Formula	Space group	Theory	Volume [Å³/atom]
orthorhombic Al2 Ba1 S4	Cccm	DFT (r2SCAN)	25.8